DFT results

Task: estimate the DFT-PBEsol result for neutral Li in an interstitial position in triclinic AlAs2Ga in P1, no. 1 (simulation box of 36 atoms).
Answer: max. displacement of host atoms 0.062 Å